Calculated properties

According to DFT (PBE), cesium copper selenide (CsCu3Se2) (No. 164) has a calculated least direct gap of 1.64 eV. According to r2SCAN+rVV10, CuS (P4/nmm) has a net moment of 0.00 μB/atom.